One impact of a neutral 50 eV Ar atom on F-exchanged α-quartz SiO₂(0001) (9.7 geminal silanols per nm², 6.3 OH→F exchanges per nm²) (incident along the normal, on a line that passes 0.42 Å from F at the top and 1.70 Å from H 0.1 Å below the top, slab at 0 K, depths below the host's highest atom, negative above it) was studied in r²SCAN molecular dynamics (remark: the total energy wasn't well conserved; one trajectory, not a mean), where its instantaneous projectile kinetic energy (t = 29.4 fs) equals 8.72 eV, its instantaneous projectile kinetic energy (t = 39.9 fs) equals 7.05 eV, its instantaneous projectile kinetic energy (t = 95.5 fs) equals 0.33 eV, its instantaneous projectile kinetic energy (t = 131.1 fs) equals 0.89 eV, its instantaneous projectile kinetic energy (t = 157.7 fs) equals 1.14 eV and its instantaneous projectile kinetic energy (t = 210.6 fs) equals 1.15 eV. The recoil ejection of HfF5 from the surface of rearranged form of amorphous HfO2 with F, then modified (O replaced by 2 F: 3.3 per nm²) (kick along the outward normal to the group HfF5 as a whole with ligands that it shared with its neighbours, which has 1 Hf-O, 1 Hf-F and 4 F-Hf bonds to the surface and whose Hf lies 2.21 Å below the highest atom, 1.19 nm² cell at 0 K, one trajectory after a recoil of 15.99 eV) was studied in r²SCAN molecular dynamics (remark: may be off, as the trajectory didn't conserve energy well; a learned potential made the glass), where its change in potential energy ΔU at t = 141.78 fs equals 7.60 eV, its change in potential energy ΔU at t = 167.52 fs equals 8.79 eV, its change in potential energy ΔU at t = 194.36 fs equals 8.71 eV, its change in potential energy ΔU at t = 221.36 fs equals 7.92 eV, its change in potential energy ΔU at t = 248.36 fs equals 9.43 eV and its change in potential energy ΔU at t = 274.94 fs equals 8.43 eV.